With r²SCAN+rVV10, we obtain for chalcopyrite copper aluminum diselenide an E_f of -0.74 eV per atom.
Calculations on orthorhombic Sm₂ZrS₅ (space group Pnma) with DFT (r2SCAN) yield an E_f of -2.21 eV per atom.
With r²SCAN+rVV10, we obtain for trigonal ZnIn₃S₄ (space group P3m1) an E_f of -0.60 eV per atom.
With DFT (r2SCAN), we obtain for monoclinic La₆RhIr₂ (space group C2/c) an E_f of -0.63 eV per atom.
With DFT (r2SCAN), we obtain for In3GaN4 (space group Pmn21) an E_f of -0.22 eV per atom.
Calculations on InTaN2 (space group Pna21) with DFT (r2SCAN) yield an E_f of -0.63 eV per atom.
Calculations on trigonal Rb₂AgPbBiTe₄ (space group P3m1) with r²SCAN+rVV10 yield an E_f of -0.67 eV per atom.
With r²SCANh, we obtain for monoclinic La₈Ga₁₆O₃₅S (space group Cm) an E_f of -2.57 eV per atom.
With DFT (r2SCAN), we obtain for tetragonal Nb₂SiP₃ (space group P4̄m2) an E_f of -0.70 eV per atom.
Calculations on monoclinic Ti₃Cr₂Si₃ (space group C2/m) with DFT (r2SCAN) yield an E_f of -0.57 eV per atom.
Experimentally, CsI (Pm-3m) has a formation enthalpy of -346.6 kJ/mol, or -1.796 eV/atom (B2, 298.15 K). Calculations on CsCl-type cesium iodide (space group Pm3̄m) with r²SCAN+rVV10 yield an E_f of -1.80 eV per atom.
With DFT (r2SCAN), we obtain for tetragonal Hf₃Os₂GaBi (space group I4/mmm) an E_f of -0.53 eV per atom.